formula; space group; system; functional; remark; result; experiment
chromium(II) chloride; #34; (001)-plane biaxial strain: -0.8%; PBEsol; -; "unit-cell parameter a 5.896 Å; cell length b 6.401 Å; lattice parameter c 3.374 Å; crystal density 3.205 g/cm^3; mean NN distance 2.339 Å; minimum first-shell distance around Cl 2.339 Å"; unstrained CrCl2 (Pnnm): density = 2878 kg/m³ (298 K)
Cr4Bi2O11; #12; -; r2SCAN; -; maximum local spin moment 2.330 μ_B; -
AlGaNSb; #26; -; PBE; -; calculated VBM–CBM gap 0.0 eV; -
AlGaIn2N4; #156; (0001)-plane biaxial strain: -0.5%; PET-MAD-S 1.6 (machine-learned potential); -; "elastic strain energy 0.679 meV/atom; average in-plane stress (tensile positive) -1.664 GPa"; -
Cd6MgSeTe6; Cm; -; MS2; doubtful: it includes the strain energy of another functional's geometry; formation energy per atom -0.5 eV atom⁻¹; -
galena (lead sulfide); -; (001)-plane biaxial strain: +2.25%; LDA; -; lowest q = 0 optical phonon frequency ν_opt (minus sign if imaginary) 17.55 1/cm; -
PbSrFeBiO6; F-43m; at 4 GPa; HSE06; -; maximum local spin moment 3.070 μ_B; -
ZrHfGe2O8; #115; -; SevenNet-0 (machine-learned potential); -; volume per atom 11 Å³/atom; -
WNbS3Se; #156; (0001)-plane biaxial strain: -1.5%; GFN1-xTB (tight binding); doubtful: it relaxed to a cell whose proportions differ from the given one's by over 8%; "near-Fermi-level density of states (DOS, window half-width ≈ 0.2 eV) 0.746 states/eV per atom; elastic strain energy 4.304 meV/atom; average in-plane stress (tensile positive) -2.885 GPa"; -
Mo2SSe3; #156; -; PBE+D3(BJ); -; formation energy per atom -0.8 eV atom⁻¹; -
Li2NiCo3O8; R3m; at 3 GPa; PBE; -; volumetric change -2.104 %; -
B4SbP3; #215; (110) biaxial strain, ε_∥ = +3%, ε_⊥ = 0; PBE; -; "mean NN distance 2.056 Å; minimum first-shell distance around B 2.032 Å; maximum distance from B to its first-shell neighbors 2.230 Å"; -
NbTaN2; #187; -; r2SCAN; without LO-TO splitting; highest-frequency Γ mode without LO–TO splitting 668 1/cm; -
SrSnS3; P63/mmc; -; PBE+D3(BJ); -; formation energy per atom -1.0 eV atom⁻¹; -
AlMgLiF6; #149; -; r2SCAN+D3(BJ); -; electron effective mass 0.57 m0; -
PtHf3; #194; under an applied pressure of 2.5 GPa; PBE; -; near-Fermi-level density of states (DOS, window half-width ≈ 0.2 eV) 0.991 states/eV per atom; -
VTaS2Se2; #156; -; PBE+D3(BJ); -; formation energy per atom -0.9 eV atom⁻¹; -
RuCu9Al2; P-3m1; -; SevenNet-0 (machine-learned potential); -; formation energy per atom 0.0 eV atom⁻¹; -
4H-zinc sulfide; -; (0001)-plane biaxial strain: -0.8%; PBE; -; calculated VBM–CBM gap 2.3 eV; unstrained ZnS (4H, P63mc): band gap = 3.85 eV
TiFe2SrO6; #123; -; LAK; -; "near-Fermi-level density of states (DOS, window half-width ≈ 0.2 eV) 0.300 states/eV per atom; degree of spin polarisation around E_F 19.73 %; maximum local spin moment 3.714 μ_B"; -
Ti3Pt; Pm-3n; +1.5% uniaxial strain along [111]; PBE; -; "near-Fermi-level density of states (DOS, window half-width ≈ 0.2 eV) 1.248 states/eV per atom; elastic strain energy 1.488 meV/atom; uniaxial stress (+ tensile, − compressive) 2.153 GPa"; -
CoRhLu; #74; (001)-plane biaxial strain: -3%; PET-OMat-S (machine-learned potential); -; volume per atom 16 Å³/atom; -
GaNaSeTe; #186; -; PBE+D3(BJ); -; near-Fermi-level density of states (DOS, window half-width ≈ 0.2 eV) 0.856 states/eV per atom; -
ScGaO3; P63/mmc; +2.4% biaxial strain in the (11-20) plane; LDA; -; volume per atom 11 Å³/atom; -